Calculated properties

We ran r2SCAN on Fe7Co (space group P4/mmm) and found that its root-mean-square displacement of iron along the c axis at 298 K is 0.066 Å, its √⟨u_⊥c²⟩ of Fe at 298 K is 0.065 Å, its root-mean-square displacement of cobalt along the c axis at 298 K is 0.065 Å and its √⟨u_⊥c²⟩ of Co at 298 K is 0.062 Å.
We ran r2SCAN on SrAgF4 (space group C2/m) and found that its root-mean-square displacement of silver atoms along a at 298 K is 0.123 Å, its u_rms(Ag) along b at 298 K is 0.112 Å, its root-mean-square displacement of silver along the c axis at 298 K is 0.104 Å, its root-mean-square displacement of strontium atoms along a at 298 K is 0.092 Å, its u_rms(Sr) along b at 298 K is 0.091 Å and its root-mean-square displacement of strontium along the c axis at 298 K is 0.099 Å.
We ran r2SCAN on Bi2GeO5 (space group Cmc21) and found that its root-mean-square displacement of bismuth atoms along a at 298 K is 0.090 Å, its u_rms(Bi) along b at 298 K is 0.087 Å, its root-mean-square displacement of bismuth along the c axis at 298 K is 0.087 Å, its root-mean-square displacement of germanium atoms along a at 298 K is 0.071 Å, its u_rms(Ge) along b at 298 K is 0.074 Å and its root-mean-square displacement of germanium along the c axis at 298 K is 0.075 Å.
We ran r2SCAN on Ca4GeSi (space group R-3m) and found that its root-mean-square displacement of calcium along the c axis at 298 K is 0.109 Å, its √⟨u_⊥c²⟩ of Ca at 298 K is 0.109 Å, its root-mean-square displacement of germanium along the c axis at 298 K is 0.095 Å, its √⟨u_⊥c²⟩ of Ge at 298 K is 0.095 Å, its root-mean-square displacement of silicon along the c axis at 298 K is 0.095 Å and its √⟨u_⊥c²⟩ of Si at 298 K is 0.096 Å.
We ran r2SCAN on VPt8 (space group I4/mmm) and found that its root-mean-square displacement of vanadium along the c axis at 298 K is 0.072 Å, its √⟨u_⊥c²⟩ of V at 298 K is 0.076 Å, its root-mean-square displacement of platinum along the c axis at 298 K is 0.067 Å and its √⟨u_⊥c²⟩ of Pt at 298 K is 0.066 Å.
When CoCrSbO6 (space group P42nm) is calculated with r2SCAN+U, the root-mean-square displacement of cobalt along the c axis at 298 K is 0.046 Å, the √⟨u_⊥c²⟩ of Co at 298 K is 0.051 Å, the root-mean-square displacement of chromium along the c axis at 298 K is 0.048 Å, the √⟨u_⊥c²⟩ of Cr at 298 K is 0.055 Å, the root-mean-square displacement of antimony along the c axis at 298 K is 0.046 Å and the √⟨u_⊥c²⟩ of Sb at 298 K is 0.052 Å.
We ran r2SCAN on Mg3V2O8 (space group R-3m) and found that its root-mean-square displacement of magnesium along the c axis at 298 K is 0.087 Å, its √⟨u_⊥c²⟩ of Mg at 298 K is 0.072 Å, its root-mean-square displacement of vanadium along the c axis at 298 K is 0.055 Å, its √⟨u_⊥c²⟩ of V at 298 K is 0.064 Å, its root-mean-square displacement of oxygen along the c axis at 298 K is 0.077 Å and its √⟨u_⊥c²⟩ of O at 298 K is 0.077 Å.
We ran r2SCAN+U on MgNiGe2O6 (space group C2/c) and found that its root-mean-square displacement of germanium atoms along a at 298 K is 0.064 Å, its u_rms(Ge) along b at 298 K is 0.070 Å, its root-mean-square displacement of germanium along the c axis at 298 K is 0.069 Å, its root-mean-square displacement of oxygen atoms along a at 298 K is 0.089 Å, its u_rms(O) along b at 298 K is 0.091 Å and its root-mean-square displacement of oxygen along the c axis at 298 K is 0.084 Å.
We ran r2SCAN on CsKNa2Li12Si4O16 (space group I4/m) and found that its root-mean-square displacement of lithium along the c axis at 298 K is 0.102 Å, its √⟨u_⊥c²⟩ of Li at 298 K is 0.153 Å, its root-mean-square displacement of silicon along the c axis at 298 K is 0.072 Å, its √⟨u_⊥c²⟩ of Si at 298 K is 0.072 Å, its root-mean-square displacement of oxygen along the c axis at 298 K is 0.087 Å and its √⟨u_⊥c²⟩ of O at 298 K is 0.107 Å.
We ran r2SCAN+rVV10 on BaSrMgSe3 (space group Pnma) and found that its root-mean-square displacement of barium atoms along a at 298 K is 0.103 Å, its u_rms(Ba) along b at 298 K is 0.102 Å, its root-mean-square displacement of barium along the c axis at 298 K is 0.105 Å, its root-mean-square displacement of strontium atoms along a at 298 K is 0.108 Å, its u_rms(Sr) along b at 298 K is 0.101 Å and its root-mean-square displacement of strontium along the c axis at 298 K is 0.115 Å.
We ran r2SCAN+U on NiPdO3 (space group R-3) and found that its root-mean-square displacement of nickel along the c axis at 298 K is 0.065 Å, its √⟨u_⊥c²⟩ of Ni at 298 K is 0.062 Å, its root-mean-square displacement of palladium along the c axis at 298 K is 0.053 Å, its √⟨u_⊥c²⟩ of Pd at 298 K is 0.049 Å, its root-mean-square displacement of oxygen along the c axis at 298 K is 0.071 Å and its √⟨u_⊥c²⟩ of O at 298 K is 0.066 Å.
We ran r2SCAN+U on MgCrF6 (space group R-3) and found that its root-mean-square displacement of magnesium along the c axis at 298 K is 0.086 Å, its √⟨u_⊥c²⟩ of Mg at 298 K is 0.089 Å, its root-mean-square displacement of chromium along the c axis at 298 K is 0.074 Å, its √⟨u_⊥c²⟩ of Cr at 298 K is 0.077 Å, its root-mean-square displacement of fluorine along the c axis at 298 K is 0.112 Å and its √⟨u_⊥c²⟩ of F at 298 K is 0.109 Å.
We ran r2SCAN on Cs2SnAs2O6 (space group P-3m1) and found that its root-mean-square displacement of oxygen along the c axis at 298 K is 0.135 Å and its √⟨u_⊥c²⟩ of O at 298 K is 0.094 Å.
We ran r2SCAN on Ba2Ge (space group Pnma) and found that its root-mean-square displacement of barium atoms along a at 298 K is 0.148 Å, its u_rms(Ba) along b at 298 K is 0.151 Å, its root-mean-square displacement of barium along the c axis at 298 K is 0.142 Å, its root-mean-square displacement of germanium atoms along a at 298 K is 0.142 Å, its u_rms(Ge) along b at 298 K is 0.139 Å and its root-mean-square displacement of germanium along the c axis at 298 K is 0.136 Å.
When La4N2Te2Se (space group C2/m) is calculated with r2SCAN+rVV10, the root-mean-square displacement of lanthanum atoms along a at 298 K is 0.087 Å, the u_rms(La) along b at 298 K is 0.085 Å, the root-mean-square displacement of lanthanum along the c axis at 298 K is 0.091 Å, the root-mean-square displacement of nitrogen atoms along a at 298 K is 0.087 Å, the u_rms(N) along b at 298 K is 0.092 Å and the root-mean-square displacement of nitrogen along the c axis at 298 K is 0.099 Å.
We ran r2SCAN+rVV10 on Sr5SnSe6 (space group C2/m) and found that its root-mean-square displacement of strontium atoms along a at 298 K is 0.100 Å, its u_rms(Sr) along b at 298 K is 0.100 Å, its root-mean-square displacement of strontium along the c axis at 298 K is 0.100 Å, its root-mean-square displacement of tin atoms along a at 298 K is 0.125 Å, its u_rms(Sn) along b at 298 K is 0.126 Å and its root-mean-square displacement of tin along the c axis at 298 K is 0.126 Å.
We ran r2SCAN+rVV10 on SrCa2Sb2 (space group P-3m1) and found that its root-mean-square displacement of strontium along the c axis at 298 K is 0.113 Å, its √⟨u_⊥c²⟩ of Sr at 298 K is 0.121 Å, its root-mean-square displacement of calcium along the c axis at 298 K is 0.126 Å, its √⟨u_⊥c²⟩ of Ca at 298 K is 0.112 Å, its root-mean-square displacement of antimony along the c axis at 298 K is 0.117 Å and its √⟨u_⊥c²⟩ of Sb at 298 K is 0.105 Å.
When Cu2AlBS4 (space group I-4) is calculated with r2SCAN, the root-mean-square displacement of copper along the c axis at 298 K is 0.109 Å, the √⟨u_⊥c²⟩ of Cu at 298 K is 0.106 Å, the root-mean-square displacement of aluminum along the c axis at 298 K is 0.078 Å, the √⟨u_⊥c²⟩ of Al at 298 K is 0.082 Å, the root-mean-square displacement of boron along the c axis at 298 K is 0.080 Å and the √⟨u_⊥c²⟩ of B at 298 K is 0.081 Å.
We ran r2SCAN+rVV10 on PbSbF7 (space group P-1) and found that its root-mean-square displacement of fluorine atoms along a at 298 K is 0.127 Å, its u_rms(F) along b at 298 K is 0.131 Å and its root-mean-square displacement of fluorine along the c axis at 298 K is 0.142 Å.
When ordered MgTe0.75S0.25 (space group Pmn21) is calculated with r2SCAN+rVV10, the root-mean-square displacement of sulfur atoms along a at 298 K is 0.117 Å, the u_rms(S) along b at 298 K is 0.118 Å and the root-mean-square displacement of sulfur along the c axis at 298 K is 0.119 Å.
We ran r2SCAN+rVV10 on K2PtCl4 (space group P4/mmm) and found that its root-mean-square displacement of potassium along the c axis at 298 K is 0.142 Å, its √⟨u_⊥c²⟩ of K at 298 K is 0.165 Å, its root-mean-square displacement of platinum along the c axis at 298 K is 0.135 Å, its √⟨u_⊥c²⟩ of Pt at 298 K is 0.124 Å, its root-mean-square displacement of chlorine along the c axis at 298 K is 0.171 Å and its √⟨u_⊥c²⟩ of Cl at 298 K is 0.136 Å.
When Ba2Bi2O5 (space group P21/c) is calculated with r2SCAN, the root-mean-square displacement of barium atoms along a at 298 K is 0.109 Å, the u_rms(Ba) along b at 298 K is 0.090 Å, the root-mean-square displacement of barium along the c axis at 298 K is 0.119 Å, the root-mean-square displacement of bismuth atoms along a at 298 K is 0.088 Å, the u_rms(Bi) along b at 298 K is 0.091 Å and the root-mean-square displacement of bismuth along the c axis at 298 K is 0.094 Å.
When LaPdGe2 (space group Cmcm) is calculated with r2SCAN, the root-mean-square displacement of germanium atoms along a at 298 K is 0.108 Å, the u_rms(Ge) along b at 298 K is 0.084 Å and the root-mean-square displacement of germanium along the c axis at 298 K is 0.090 Å.
We ran r2SCAN+rVV10 on CsKSiSeS2 (space group C2/m) and found that its root-mean-square displacement of cesium atoms along a at 298 K is 0.168 Å, its u_rms(Cs) along b at 298 K is 0.155 Å, its root-mean-square displacement of cesium along the c axis at 298 K is 0.172 Å, its root-mean-square displacement of potassium atoms along a at 298 K is 0.160 Å, its u_rms(K) along b at 298 K is 0.205 Å and its root-mean-square displacement of potassium along the c axis at 298 K is 0.178 Å.
When BaCo2V2O8 (space group I41/acd) is calculated with r2SCAN+U, the root-mean-square displacement of barium along the c axis at 298 K is 0.102 Å, the √⟨u_⊥c²⟩ of Ba at 298 K is 0.086 Å, the root-mean-square displacement of cobalt along the c axis at 298 K is 0.071 Å, the √⟨u_⊥c²⟩ of Co at 298 K is 0.079 Å, the root-mean-square displacement of vanadium along the c axis at 298 K is 0.071 Å and the √⟨u_⊥c²⟩ of V at 298 K is 0.069 Å.
When ordered Ba0.75Sr0.25Te (space group Cmmm) is calculated with r2SCAN+rVV10, the root-mean-square displacement of tellurium atoms along a at 298 K is 0.111 Å, the u_rms(Te) along b at 298 K is 0.114 Å and the root-mean-square displacement of tellurium along the c axis at 298 K is 0.111 Å.
We ran r2SCAN on Dy2OS2 (space group P21/c) and found that its root-mean-square displacement of sulfur atoms along a at 298 K is 0.084 Å, its u_rms(S) along b at 298 K is 0.082 Å and its root-mean-square displacement of sulfur along the c axis at 298 K is 0.084 Å.
We ran r2SCAN on LiSr2Be(B2O5)(BO3) (space group P21/c) and found that its root-mean-square displacement of beryllium atoms along a at 298 K is 0.089 Å, its u_rms(Be) along b at 298 K is 0.085 Å, its root-mean-square displacement of beryllium along the c axis at 298 K is 0.090 Å, its root-mean-square displacement of boron atoms along a at 298 K is 0.086 Å, its u_rms(B) along b at 298 K is 0.084 Å and its root-mean-square displacement of boron along the c axis at 298 K is 0.083 Å.
We ran r2SCAN+rVV10 on CsK2Ag3Bi2 (space group R-3m) and found that its root-mean-square displacement of bismuth along the c axis at 298 K is 0.119 Å and its √⟨u_⊥c²⟩ of Bi at 298 K is 0.139 Å.
We ran r2SCAN+rVV10 on Ca4Se3S (space group P2/c) and found that its root-mean-square displacement of sulfur atoms along a at 298 K is 0.090 Å, its u_rms(S) along b at 298 K is 0.090 Å and its root-mean-square displacement of sulfur along the c axis at 298 K is 0.090 Å.
We ran r2SCAN+rVV10 on GaC4N2H4Cl3 (space group C2/c) and found that its root-mean-square displacement of chlorine atoms along a at 298 K is 0.193 Å, its u_rms(Cl) along b at 298 K is 0.177 Å and its root-mean-square displacement of chlorine along the c axis at 298 K is 0.176 Å.
We ran r2SCAN on LiAuF6 (space group R-3) and found that its root-mean-square displacement of lithium along the c axis at 298 K is 0.142 Å, its √⟨u_⊥c²⟩ of Li at 298 K is 0.145 Å, its root-mean-square displacement of gold along the c axis at 298 K is 0.097 Å, its √⟨u_⊥c²⟩ of Au at 298 K is 0.103 Å, its root-mean-square displacement of fluorine along the c axis at 298 K is 0.136 Å and its √⟨u_⊥c²⟩ of F at 298 K is 0.134 Å.